First-principles data

When the gas-phase reaction ScCp3 + NH3 → ScCp2(NH2) + CpH is calculated with transition-state theory on r2SCAN-D4//PBE0-D3(BJ) (remark: not checked against measurements; the saddle lies below the separated products; the barrier from the reactants' complex may be much higher), the log10 k_eff (s⁻¹) per molecule at 100 Pa co-reactant pressure and 200 °C is 1.3, the log10 k_eff (s⁻¹) per molecule at 100 Pa co-reactant pressure and 300 °C is 1.5 and the log10 k_eff (s⁻¹) per molecule at 100 Pa co-reactant pressure and 400 °C is 1.7.

We ran transition-state theory on r2SCAN-D4//PBE0-D3(BJ) on the gas-phase reaction WO2Cl2 + H2O → WO2Cl(OH) + HCl (remark: not checked against measurements; the barrier from the reactants' complex may be much higher) and found that its log10 k_eff (s⁻¹) per molecule at 100 Pa co-reactant pressure and 200 °C is -0.9, its log10 k_eff (s⁻¹) per molecule at 100 Pa co-reactant pressure and 300 °C is -0.2 and its log10 k_eff (s⁻¹) per molecule at 100 Pa co-reactant pressure and 400 °C is 0.3.

When the gas-phase reaction Ru(EtCp)Me(CO)2 + NH3 → RuMe(NH2)(CO)2 + EtCpH is calculated with transition-state theory on PBE0-D3(BJ) (remark: not checked against measurements; the saddle lies below the separated products; the barrier from the reactants' complex may be much higher), the log10 k_eff (s⁻¹) per molecule at 100 Pa co-reactant pressure and 200 °C is -14.4, the log10 k_eff (s⁻¹) per molecule at 100 Pa co-reactant pressure and 300 °C is -11.6 and the log10 k_eff (s⁻¹) per molecule at 100 Pa co-reactant pressure and 400 °C is -9.6.

When the gas-phase reaction Ge2H6 + H2O → GeH3(OH) + GeH4 is calculated with transition-state theory on ωB97M-V//PBE0-D3(BJ) (remark: not checked against measurements; the barrier from the reactants' complex may be much higher), the log10 k_eff (s⁻¹) per molecule at 100 Pa co-reactant pressure and 200 °C is -17.5, the log10 k_eff (s⁻¹) per molecule at 100 Pa co-reactant pressure and 300 °C is -13.8 and the log10 k_eff (s⁻¹) per molecule at 100 Pa co-reactant pressure and 400 °C is -11.2.